{"compound": "Ca₂Pd₃Pt₃Al₄", "space_group": "Cmmm", "method": "HSEsol", "remark": "doubtful: the cell and its end members may not have kept one structure", "energy of mixing from CaPt3Al2 and CaPd3Al2 in the P6/mmm structure [meV/atom]": -11.64}
{"compound": "Ca₂Pd₅PtAl₄", "space_group": "Cmmm", "method": "GGA-PBEsol", "remark": "doubtful: the cell and its end members may not have kept one structure", "energy of mixing from CaPt3Al2 and CaPd3Al2 in the P6/mmm structure [meV/atom]": -4.448}